First-principles data

reaction MoCp(CO)* → Mo(CO)* + (Cp)* on Mo(111) by rev-vdW-DF2 (remark: this method missed its lab check) -> activation energy (E_a) relative to the adsorbed reactant state 0.73 eV
SiOCH model surface of methylated a-SiO₂ (2.8 Si-CH₃/nm², 1.4 OH/nm²), reaction [C4H9O3P]H* + MoCl5 → [C4H9O3P]MoCl4* + HCl at a full inhibitor layer of butylphosphonic acid (bound by BuPO3H2 + OH* → PC4H10O3* + H2O; 0.7 per nm²), slab cell with a surface area of 1.45 nm² by HSE06-D3(BJ)//r2SCAN+rVV10 (remark: not checked against measurements; a chelated product may be lower; one patch of a glass that a learned potential made; the slab may have a lower form) -> energy of the adsorbed products relative to the separated reactants -0.72 eV, overall energy change of reaction from isolated reactants to isolated products -0.14 eV
OH adsorbed on Si-terminated TaSi2(10-12) by rev-vdW-DF2 (remark: this method missed its lab check) -> ΔE_form (ref. H₂O(g) and H₂(g)) -1.11 eV
the reaction [NiCl2]2(g) + 4 SiH2Cl2(g) → Ni2Si(s) + 3 SiCl4(g) + 4 H2(g) by RPBE//rev-vdW-DF2 (remark: this method missed its lab check, putting depositions too far uphill) -> ΔE_el for the reaction -5.36 eV, reaction free energy at 200 °C with each gas at 1 bar -5.68 eV, reaction free energy at 300 °C with each gas at 1 bar -5.72 eV, reaction free energy at 400 °C with each gas at 1 bar -5.76 eV
Si₃N₄ in non-crystalline form, reaction Si-N + HF → Si-F + H-N of one molecule with one Si-N bond, breaking one 1.66 Å bond, chosen for its low saddle-point energy, between an attacked Si with 4 N ligands and a leaving N linking 3 Si at 113° and 121° to the bond by transition-state theory on r2SCAN+rVV10 (remark: not checked against measurements; a learned potential made the glass; may be several orders of magnitude too high; the attacked bond doesn't fully break; no tunnelling or back reaction) -> log₁₀ of the elementary-step rate constant in s⁻¹ once the molecule has reached the bond, at 25 °C 8.4, decadic logarithm of the rate in s⁻¹, normalised per bond, with the dissolved molecules in equilibrium with 1 bar of gas at 25 °C 8.4
otherwise H-covered Ge(110), gain peak (mostly the Si-H stretch of SiH2 bonded to C and Ge) in the infrared difference spectrum (after less before, reacting groups only, field normal to the surface, 20 cm-1 line width) of the step SiH3CH3(g) → SiH2CH3* + H* (at two bonded surface atoms (bare Ge and bare Ge)), 1.4 nm² cell by r2SCAN+rVV10 (remark: not checked against measurements; this method's intensities are noisy on Si and Ge, and weak ones by twofold or more; the product may have lower forms) -> gain in integrated IR intensity per cell, taken as that of one line of matching height 3.0 km/mol
process PdBr(g) + e⁻ → Pd⁺(g) + Br(g) + 2e⁻ by PBE0-D3(BJ)//ωB97X-D3(BJ) (remark: not checked against measurements; includes a large, rough spin-orbit shift) -> thermochemical onset at 0 K 10.83 eV
a-InGaZnO₄ (low density, 4.75 g/cc), O atom (neighbours Ga at 1.77 Å (which has 4 O), Zn at 2.03 Å (4 O), In at 2.14 Å (5 O)), quenched sample no. 3, free of defects, convolved with a 1 eV broadening function, energies calibrated on the observed peak of ZnO by r2SCAN with half a core hole (remark: not checked against measurements; a learned potential made the glass) -> peak absorption cross section at the oxygen K edge (1st peak out of 2) 1.24 Mb, O K-edge XAS peak cross-section (peak 2 of 2) 0.54 Mb
Gd,Si-codoped polar orthorhombic (Pca2_1) HfO₂ with Gd on 6.25% and Si on 3.12% of the cation sites and compensating vacancies on 1.56% of the O sites, cell relaxed to zero stress, single Hf₂₉Gd₂SiO₆₃ SQS, all units switched together via the tetragonal structure by DFT-LDA (remark: not checked against measurements) -> ferroelectric switching barrier 50.2 meV per formula unit, energy of the polarization-reversed state with respect to the starting state, for a fixed dopant arrangement 30.7 meV per formula unit, switched charge density along c divided by two (P_s) 48.0 μC cm⁻²
gaseous SiF3(NCO), name: trifluoro(isocyanato)silane by ωB97M-V without VV10//ωB97X-D3(BJ) (remark: not checked against measurements) -> average static electronic dipole polarizability 6.27 Å3
free pair of neutral scandium and tellurium atoms, lowest-energy electronic solution found, head-on encounter, energy as E_CM by scalar-relativistic LDA (remark: not checked against measurements) -> minimum interatomic separation R_min in a collision at 1 eV 1.867 Å, minimum interatomic separation R_min in a collision at 3 eV 1.805 Å, minimum interatomic separation R_min in a collision at 10 eV 1.655 Å, minimum interatomic separation R_min in a collision at 30 eV 1.430 Å, minimum interatomic separation R_min in a collision at 100 eV 1.136 Å, minimum interatomic separation R_min in a collision at 300 eV 0.859 Å
first transition state for cleavage of the Si-N bond in the silicon nitride cluster model Si(NH₂)₂F-NHSiH₃ by aqueous H₂F₃⁻, 3 further explicit waters, etchant at 1 mol/L, associative path; at this point: Si-F forms by ωB97M-V/SMD//B3LYP-D4 -> Wiberg bond index of the Si–N bond to the leaving group 0.85, partial charge on the central Si from IAO population analysis 1.89 e, IAO partial charge of the leaving nitrogen atom -1.19 e, Wiberg bond index (WBI) for the incipient Si–F bond 0.04
Cu2 cluster on freestanding monolayer MoS₂ with one in 16 top S atoms missing, not reacted with the substrate by r2SCAN+rVV10 (remark: this method missed its lab check; only one of the forms has an atom in the vacancy; a much lower form may have been missed) -> energy of the heaped or upright form less the flat-lying form 1.76 eV
amorphous In-Ga-Zn-O (In:Ga:Zn = 2:1:1), O atom (bonded to 2 In and 1 Ga; 2.94 Å from the defect) at an O vacancy (charge +2; the missing O was bonded to 1 In and 2 Ga; nearest metals Ga at 2.3 Å, In at 2.5 Å, Ga at 2.6 Å, In at 3.1 Å and In at 3.6 Å) by r2SCAN meta-GGA (remark: not checked against measurements; a learned potential made the glass; without the cell's charged background, about 0.2 eV higher per unit of positive charge; with the core hole its sign may differ) -> initial-state oxygen 1s core-electron binding energy minus its mean value in the film without defects -0.45 eV, defect-induced initial-state shift in the O 1s binding energy of the same atom -0.30 eV
wurtzite CoO(0001) with 5.7 bridging OH per nm² (a model of native cobalt oxide), reaction O-H* + Hf(NEtMe)4 → O-Hf(NEtMe)3* + HNEtMe (Hf(NEtMe)4 = tetrakis(ethylmethylamido)hafnium), 1.40 nm² supercell, gas pressure 10 Pa by transition-state theory on optB88-vdW//r2SCAN+rVV10 (remark: r2SCAN+rVV10 missed its lab check on sticking probabilities; this method nearly closes the oxide's gap) -> log10 of the rate constant of the reverse reaction in s⁻¹ at 250 °C 3.7, log10 of the probability of reaction per gas-surface collision at 250 °C 0.0
amorphous In-Ga-Zn-O (In:Ga:Zn = 2:3:1), O atom (bonded to 2 In and 1 Ga; 3.27 Å from the defect) at interstitial H (charge +1; as a hydroxyl; nearest metals Ga at 2.4 Å, Ga at 2.5 Å, Ga at 2.8 Å, Ga at 2.8 Å and In at 3.2 Å) by r2SCAN meta-GGA (remark: such values missed their lab check; a learned potential made the glass) -> electric quadrupole coupling constant C_Q of the O-17 nucleus 5.37 MHz, electric-field-gradient (EFG) asymmetry η 0.26
gaseous SnF(OH)3, name: fluorotrihydroxotin by ωB97M-V//ωB97X-D3(BJ) -> E(cation, optimized) − E(cation, neutral geometry) -1.04 eV, anion relaxation energy (E_relaxed − E_neutral geometry) -0.99 eV
free pair of neutral sodium and phosphorus atoms, lowest potential curve found, separated-atom asymptote set to zero by scalar-relativistic r2SCAN (remark: not checked against measurements) -> interatomic potential at 1.4 Å 10.26 eV, interatomic potential at 1.5 Å 7.605 eV, interatomic potential at 1.6 Å 5.490 eV, interatomic potential at 1.8 Å 2.258 eV, interatomic potential at 2 Å 0.494 eV, interatomic potential at 2.2 Å -0.663 eV
diamond (C), substitutional nickel dopant, total spin moment of 0 μB in the +2 charge state and 1 μB in the +1 charge state by HISS (remark: such values missed their lab check) -> reorganisation energy λ for q = +2, starting at the q = +1 equilibrium geometry 0.28 eV, Huang–Rhys factor on the q = +2 potential energy surface, starting from the q = +1 structure 6.3, 1D effective phonon energy ħΩ, charge +2, +2/+1 CCD 44 meV, reorganisation energy λ for q = +1, starting at the q = +2 equilibrium geometry 0.26 eV, Huang–Rhys factor on the q = +1 potential energy surface, starting from the q = +2 structure 6.0, 1D effective phonon energy ħΩ, charge +1, +2/+1 CCD 44 meV
(325̄4) twin interface in hcp Ru by LAK + Landauer transport (remark: the same calculation in r2SCAN missed its lab check) -> specific resistance 0.634 fΩ m², mean probability of electron backscattering at the interface 51.0 %, area-normalized Landauer conductance 0.8050 ×10¹⁵ S/m²
AlSb [F4̄3m], fluorine incorporated on the antimony sublattice by r2SCAN+rVV10 (remark: may be far off, from a poor partition) -> Q_Bader(F), q = +2 -0.98 e, Q_Bader(F), q = 0 -1.02 e, Q_Bader(F), q = -2 -1.01 e
cleavage of chlorine from surface-bound SiCl₃CH₃, with SiCl₂CH₃ and Cl both staying adsorbed, on C54-TiSi₂(111) terminated by silicon by harmonic transition-state theory on RPBE//rev-vdW-DF2 (remark: the reactant is unbound in this method, so this means little) -> log10(k_1/s⁻¹), forward step, T = 200 °C 1.2, log10(k_1/s⁻¹), forward step, T = 300 °C 3.2, log10(k_1/s⁻¹), forward step, T = 400 °C 4.5
first transition state in the aqueous cleavage of the Si-F bond of Si(OSiH3)3-F (a cluster model of fluorinated SiO2) by water (helped by NH4⁺), 3 further explicit waters, etchant at 1 mol/L, associative path; at this point: Si-O forms by B3LYP-D4/C-PCM -> Si(central)–F(leaving) bond length 1.654 Å, imag. freq. (abs. value) 114 cm^-1, Si···O distance for the bond being formed 2.279 Å, ∠(incoming group···central atom–leaving group) 178 degrees
free pair of neutral zinc and cesium atoms, lowest-energy spin-unrestricted solution found by scalar-relativistic r2SCAN -> expectation value of the total spin-squared operator S² at r = 0.7 Å 0.75, expectation value of the total spin-squared operator S² at r = 0.8 Å 0.82, expectation value of the total spin-squared operator S² at r = 0.9 Å 0.78, expectation value of the total spin-squared operator S² at r = 1 Å 0.77, expectation value of the total spin-squared operator S² at r = 1.1 Å 0.77, expectation value of the total spin-squared operator S² at r = 1.2 Å 0.77